Ti3Co3BeB2 in P-62m was studied in PBEsol, where its mass density equals 6.32 g/cm³, its energy relative to competing phases equals 0 meV atom⁻¹ and its DOS at the Fermi level equals 0.37 per eV per atom. LaRuSn3 in Pm-3n was studied in Meep, on r²SCAN, where its image contrast of the mask's dense lines equals 92.4 % and its best focus (BF) difference between two pitches on the photomask equals 11.8 nm. Within r²SCAN+rVV10, Bi3LaSr3 in P213 (temperature: 300) is found to have a lattice thermal conductivity along [001] at room temperature obtained by solving the BTE with r2SCAN force constants of 1.15 W m⁻¹ K⁻¹. Within r²SCAN+rVV10, CrCd3Al28Sb32 in P-43m is found to have a mean linear thermal expansion coefficient at room temperature within the full quasi-harmonic approximation (r2SCAN) of 4.4 10⁻⁶/K and an absolute ratio of negative- to positive-Grüneisen mode contributions to thermal expansion at room temperature, calculated with vdW-corrected r²SCAN of 36 %. Within r²SCAN, tungsten dinitride in P-6m2 is found to have a magnetic moment of 0.0 Bohr magnetons per atom. STe2Zn3 in Cc was studied in r²SCANh, where its magnetic moment equals 0.0 Bohr magnetons per atom. Cd3Cs2Te4 in Ibam (temperature: 300) was studied in Boltzmann equation in r²SCAN+rVV10, where its average lattice thermal conductivity at room temperature from the Boltzmann transport equation with r2SCAN equals 0.53 W m⁻¹ K⁻¹, its lattice thermal conductivity along the least conductive direction at room temperature (BTE, r2SCAN) equals 0.45 W m⁻¹ K⁻¹, its κL,max/κL,min at room temperature (r2SCAN, BTE) equals 1.34, its mean relative phonon linewidth at room temperature (dispersion-corrected r2SCAN) equals 3.7 % and its proportion of κ_lat due to interband phonon tunnelling at room temperature (r2SCAN with vdW interactions) equals 19 %. The (101) surface plane of LiNiRhSb in P4/nmm (no spin) was studied in PBEsol, where its electron work function equals 3.2 eV.